crystal & space group & theory & result \\
\hline
Ti$_{2}$Ni$_{3}$ & C2/m & SevenNet-l3i5 (machine-learned potential) & shear modulus (Hill average) 51.51 GPa; Young's modulus (Hill average) 142.6 GPa; Poisson's ratio (Hill average) 0.385; longitudinal speed of sound in a polycrystal 6.247 km/s; transverse speed of sound in a polycrystal 2.706 km/s; elastic Debye temperature 388.7 K \\
Ra$_{2}$Fe$_{4}$AsP$_{3}$ & Amm2 & PET-MAD-S 1.6 (machine-learned potential) & shear modulus (Hill average) 50.44 GPa; Young's modulus (Hill average) 123.9 GPa; Poisson's ratio (Hill average) 0.229; longitudinal speed of sound in a polycrystal 4.472 km/s; transverse speed of sound in a polycrystal 2.652 km/s; elastic Debye temperature 324.7 K \\
LiSrCuCl5F & P1 & SevenNet-0 (machine-learned potential) & shear modulus (Hill average) 7.16 GPa; Young's modulus (Hill average) 19.52 GPa; highest zone-centre vibration of the computed cell 398.9 cm⁻¹; energy of mixing from LiSrCuF6 and LiSrCuCl6 in the P312 structure -7.590 meV/atom; Poisson's ratio (Hill average) 0.363; longitudinal speed of sound in a polycrystal 3.371 km/s \\
KBaV$_{2}$O$_{6}$ & Fm$\bar{3}$m & PET-OMat-S (machine-learned potential) & shear modulus (Hill average) 106.8 GPa; Young's modulus (Hill average) 261.9 GPa; elastic constant C11 284.8 GPa; elastic constant C12 96.61 GPa; elastic constant C44 116.2 GPa; Poisson's ratio (Hill average) 0.226 \\